Computed values

| Crystal | System | Functional | Remark | Result |
|---|---|---|---|---|
| interfacial C in the Mo(110)/Ta-TaN(0001) coincidence interface (Ta-terminated TaN, WC structure type) | Γ = 1/1.05 atoms/nm², 15:14 interface supercell, twisted by 0.4°, TaN lattice strained 1.4% and -0.7% | PBEsol | the same calculation in r2SCAN missed its lab check; an idealized interface, with no sites tried inside the TaN | Rice-Wang change in the work of separation per solute atom (negative if embrittling) (solute on the Mo fracture surface) 0.67 eV |
| a-Ga-Zn-O (cation ratio Ga:Zn = 1:5) | O atom (bonded to 1 Ga and 3 Zn; 2.67 Å from the defect) at an O vacancy holding two H (charge +2; as one H on metal and a hydroxyl; the missing O was bonded to 4 Zn; nearest metals Zn at 2.1 Å, Zn at 2.2 Å, Zn at 2.3 Å, Zn at 2.8 Å and Zn at 3.7 Å) | r2SCAN | not checked against measurements; a learned potential made the glass; without the cell's charged background, about 0.2 eV higher per unit of positive charge; with the core hole its sign may differ | initial-state O 1s binding-energy shift (relative to its element's mean in the defect-free film) 0.94 eV; initial-state O 1s binding-energy shift (relative to the same atom without the defect) 0.40 eV |
| Cl_O defect in a-In-Ga-Zn-O with a cation ratio of In:Ga:Zn = 2:3:1 | O site originally coordinated by two Ga (1.88, 2.02 Å), Zn (2.12 Å) and In (2.22 Å), E_F at the CBM, referenced to ½Cl2 and ½O2 | HSE06 | a learned potential made the glass; not checked against measurements; one site in one model | formation energy (charge +1) 2.66 eV; formation energy (charge -1) 3.81 eV |
| the first intermediate in the aqueous cleavage of the Si-Ge bond of Si(OSiH3)3-GeH3 (a cluster model of SiGe under its native oxide) by F⁻ | 3 further explicit waters, etchant at 1 mol/L, associative path; at this point: adduct | B3LYP-D4/C-PCM | - | Si-Ge distance (bond to the leaving group) 2.399 Å; Si-F distance (new bond) 1.759 Å; angle between the new bond and the bond to the leaving group 86 degrees |